Simulation summary

amorphous In-Zn oxide (In:Zn = 1:2), O atom (bonded to 1 In and 3 Zn; 3.85 Å from the defect) at interstitial H (charge +1; as a hydroxyl; nearest metals Zn at 2.4 Å, Zn at 2.5 Å, In at 2.7 Å, In at 2.7 Å and Zn at 3.0 Å); HSE06 on r²SCAN geometries (remark: such values missed their lab check; a learned potential made the glass); ¹⁷O quadrupolar coupling constant C_Q: 2.82 MHz
amorphous-phase Ga2O3, O atom (bonded to 3 Ga; 3.18 Å from the defect) at an O vacancy (charge 0; the missing O was bonded to 3 Ga; nearest metals Ga at 1.5 Å, Ga at 1.6 Å, Ga at 2.1 Å, Ga at 3.2 Å and Ga at 3.4 Å); HSE06 on r²SCAN geometries (remark: such values missed their lab check; a learned potential made the glass); ¹⁷O quadrupolar coupling constant C_Q: 6.95 MHz